Computed values

compound, space group, case, functional, ionization potential [eV]
CsCu3O2, R-3m, (0001) face, r2SCAN+U+rVV10, 2.12
InAlTe2, I4/mcm, (110) face, r²SCAN, 4.64